1. TlSe-type In0.5Ga0.5Te: r2SCAN+rVV10 (remark: has imaginary modes; may be too low, without LO-TO splitting) highest phonon frequency ω_max 227 cm^-1
2. NbSiO4 in I41/amd: DFT (r2SCAN) highest phonon frequency ω_max 1131 cm^-1, highest zone-centre LO frequency 1124 cm^-1, average phonon frequency 483 cm^-1, Debye temp. (from avg. phonon frequency) 926 K, largest gap in the phonon spectrum 209 cm^-1, phonon zero-point energy EZP 89.8 meV atom⁻¹
3. MnAl2Te4 in No. 121: r2SCAN+rVV10 highest phonon frequency ω_max 370 cm^-1, highest zone-centre LO frequency 369 cm^-1, average phonon frequency 159 cm^-1, Debye temp. (from avg. phonon frequency) 305 K, largest gap in the phonon spectrum 69 cm^-1, phonon zero-point energy EZP 29.6 meV atom⁻¹
4. Y2C electride: r2SCAN+rVV10 highest phonon frequency ω_max 512 cm^-1, average phonon frequency 233 cm^-1, Debye temp. (from avg. phonon frequency) 447 K, largest gap in the phonon spectrum 108 cm^-1, phonon zero-point energy EZP 43.3 meV atom⁻¹, heat capacity per unit mass at constant volume and 298 K 0.348 J/(g K)
5. formicaite (C2H2CaO4): r2SCAN+rVV10 highest phonon frequency ω_max 2997 cm^-1, average phonon frequency 786 cm^-1, Debye temp. (from avg. phonon frequency) 1508 K, largest gap in the phonon spectrum 1307 cm^-1, phonon zero-point energy EZP 146.2 meV atom⁻¹, heat capacity per unit mass at constant volume and 298 K 0.970 J/(g K)
6. Sc2Ni in No. 227: DFT (r2SCAN) highest phonon frequency ω_max 285 cm^-1, average phonon frequency 165 cm^-1, Debye temp. (from avg. phonon frequency) 317 K, largest gap in the phonon spectrum 0 cm^-1, phonon zero-point energy EZP 30.8 meV atom⁻¹, heat capacity per unit mass at constant volume and 298 K 0.474 J/(g K); vs experiment: Debye temperature 352 K (fcc, calorimetric, extrapolated to 0 K)
7. NiBSe3 in C2/m: r2SCAN+rVV10 (remark: may be too low, without LO-TO splitting) highest phonon frequency ω_max 887 cm^-1
8. Li2NiW2O8 in No. 2: r2SCAN+U highest phonon frequency ω_max 963 cm^-1, highest zone-centre LO frequency 961 cm^-1, average phonon frequency 399 cm^-1, Debye temp. (from avg. phonon frequency) 766 K, largest gap in the phonon spectrum 15 cm^-1, phonon zero-point energy EZP 74.2 meV atom⁻¹
9. La5Sn2O12 in No. 12: DFT (r2SCAN) (remark: may be too low, without LO-TO splitting) highest phonon frequency ω_max 610 cm^-1
10. LaY7O12 in No. 24: DFT (r2SCAN) highest phonon frequency ω_max 612 cm^-1, highest zone-centre LO frequency 612 cm^-1, average phonon frequency 311 cm^-1, Debye temp. (from avg. phonon frequency) 596 K, largest gap in the phonon spectrum 31 cm^-1, phonon zero-point energy EZP 57.8 meV atom⁻¹
11. Zn4B6O12Te in No. 217: DFT (r2SCAN) highest phonon frequency ω_max 1135 cm^-1, highest zone-centre LO frequency 1118 cm^-1, average phonon frequency 556 cm^-1, Debye temp. (from avg. phonon frequency) 1067 K, largest gap in the phonon spectrum 14 cm^-1, phonon zero-point energy EZP 103.4 meV atom⁻¹
12. Sr3FeGe2O9 in No. 164: r2SCAN+U (remark: has imaginary modes; may be too low, without LO-TO splitting) highest phonon frequency ω_max 776 cm^-1
13. RbScS2 in No. 166: DFT (r2SCAN) highest phonon frequency ω_max 369 cm^-1, highest zone-centre LO frequency 369 cm^-1, average phonon frequency 184 cm^-1, Debye temp. (from avg. phonon frequency) 352 K, largest gap in the phonon spectrum 0 cm^-1, phonon zero-point energy EZP 34.1 meV atom⁻¹
14. CaY4Si3O13 in No. 173: DFT (r2SCAN) highest phonon frequency ω_max 1050 cm^-1, average phonon frequency 422 cm^-1, Debye temp. (from avg. phonon frequency) 809 K, largest gap in the phonon spectrum 271 cm^-1, phonon zero-point energy EZP 78.4 meV atom⁻¹, heat capacity per unit mass at constant volume and 298 K 0.540 J/(g K)
15. Mg14NiMnO16 in No. 123: r2SCAN+U highest phonon frequency ω_max 696 cm^-1, highest zone-centre LO frequency 684 cm^-1, average phonon frequency 386 cm^-1, Debye temp. (from avg. phonon frequency) 740 K, largest gap in the phonon spectrum 0 cm^-1, phonon zero-point energy EZP 71.8 meV atom⁻¹
16. Hf2ZrN in No. 65: DFT (r2SCAN) highest phonon frequency ω_max 616 cm^-1, average phonon frequency 234 cm^-1, Debye temp. (from avg. phonon frequency) 449 K, largest gap in the phonon spectrum 160 cm^-1, phonon zero-point energy EZP 43.6 meV atom⁻¹, heat capacity per unit mass at constant volume and 298 K 0.189 J/(g K)
17. AuRhSnS3 in No. 63: DFT (r2SCAN) highest phonon frequency ω_max 389 cm^-1
18. La3FeSiS7 in P63: DFT (r2SCAN) highest phonon frequency ω_max 561 cm^-1, highest zone-centre LO frequency 558 cm^-1, average phonon frequency 203 cm^-1, Debye temp. (from avg. phonon frequency) 389 K, largest gap in the phonon spectrum 97 cm^-1, phonon zero-point energy EZP 37.7 meV atom⁻¹
19. I-Cu2WS4 in I-42m: r2SCAN+rVV10 highest phonon frequency ω_max 462 cm^-1, average phonon frequency 225 cm^-1, Debye temp. (from avg. phonon frequency) 431 K, largest gap in the phonon spectrum 142 cm^-1, phonon zero-point energy EZP 41.8 meV atom⁻¹, heat capacity per unit mass at constant volume and 298 K 0.352 J/(g K)
20. Pr2Br5 in No. 11: r2SCAN+rVV10 highest phonon frequency ω_max 198 cm^-1, highest zone-centre LO frequency 188 cm^-1, average phonon frequency 111 cm^-1, Debye temp. (from avg. phonon frequency) 214 K, largest gap in the phonon spectrum 0 cm^-1, phonon zero-point energy EZP 20.7 meV atom⁻¹
21. SrTiF6·2H2O in No. 14: DFT (r2SCAN) highest phonon frequency ω_max 3778 cm^-1, highest zone-centre LO frequency 3778 cm^-1, average phonon frequency 690 cm^-1, Debye temp. (from avg. phonon frequency) 1323 K, largest gap in the phonon spectrum 1839 cm^-1, phonon zero-point energy EZP 128.3 meV atom⁻¹
22. EuRu2As2 in No. 139: DFT (r2SCAN) highest phonon frequency ω_max 284 cm^-1, average phonon frequency 166 cm^-1, Debye temp. (from avg. phonon frequency) 318 K, largest gap in the phonon spectrum 29 cm^-1, phonon zero-point energy EZP 30.8 meV atom⁻¹, heat capacity per unit mass at constant volume and 298 K 0.232 J/(g K)
23. Sr5As2OS in No. 123: r2SCAN+rVV10 highest phonon frequency ω_max 498 cm^-1, highest zone-centre LO frequency 436 cm^-1, average phonon frequency 143 cm^-1, Debye temp. (from avg. phonon frequency) 274 K, largest gap in the phonon spectrum 79 cm^-1, phonon zero-point energy EZP 26.5 meV atom⁻¹
24. Ca2AgRuO6 in No. 146: DFT (r2SCAN) (remark: may be too low, without LO-TO splitting) highest phonon frequency ω_max 629 cm^-1
25. Rb2MnO3 in No. 63: r2SCAN+U highest phonon frequency ω_max 717 cm^-1, highest zone-centre LO frequency 717 cm^-1, average phonon frequency 272 cm^-1, Debye temp. (from avg. phonon frequency) 523 K, largest gap in the phonon spectrum 25 cm^-1, phonon zero-point energy EZP 50.7 meV atom⁻¹
26. AgScF4 in No. 14: DFT (r2SCAN) highest phonon frequency ω_max 630 cm^-1, highest zone-centre LO frequency 630 cm^-1, average phonon frequency 236 cm^-1, Debye temp. (from avg. phonon frequency) 453 K, largest gap in the phonon spectrum 0 cm^-1, phonon zero-point energy EZP 44.0 meV atom⁻¹
27. MgFe(CO3)2 in P-1: r2SCAN+U highest phonon frequency ω_max 1584 cm^-1, highest zone-centre LO frequency 1584 cm^-1, average phonon frequency 579 cm^-1, Debye temp. (from avg. phonon frequency) 1111 K, largest gap in the phonon spectrum 285 cm^-1, phonon zero-point energy EZP 107.7 meV atom⁻¹
28. Ba2GaSnP in P21/m: r2SCAN+rVV10 (remark: may be too low, without LO-TO splitting) highest phonon frequency ω_max 369 cm^-1
29. orthorhombic Cu2GeSe3 in Imm2: DFT (r2SCAN) (remark: may be too low, without LO-TO splitting) highest phonon frequency ω_max 278 cm^-1
30. Cs2PtI6 in Fm-3m: r2SCAN+rVV10 highest phonon frequency ω_max 179 cm^-1, highest zone-centre LO frequency 179 cm^-1, average phonon frequency 79 cm^-1, Debye temp. (from avg. phonon frequency) 152 K, largest gap in the phonon spectrum 30 cm^-1, phonon zero-point energy EZP 14.7 meV atom⁻¹
31. KDyS2 in No. 166: r2SCAN+rVV10 highest phonon frequency ω_max 304 cm^-1, highest zone-centre LO frequency 304 cm^-1, average phonon frequency 173 cm^-1, Debye temp. (from avg. phonon frequency) 332 K, largest gap in the phonon spectrum 0 cm^-1, phonon zero-point energy EZP 32.2 meV atom⁻¹
32. tetragonal AgI in P4/nmm: r2SCAN+rVV10 highest phonon frequency ω_max 139 cm^-1, highest zone-centre LO frequency 135 cm^-1, average phonon frequency 72 cm^-1, Debye temp. (from avg. phonon frequency) 139 K, largest gap in the phonon spectrum 0 cm^-1, phonon zero-point energy EZP 13.4 meV atom⁻¹; vs experiment: AgI (zincblende, F-43m): Debye temperature 134 K; AgI (β, P63mc): zone-centre LO phonon 124 cm⁻¹ (single crystal, 80 K, A1, Raman)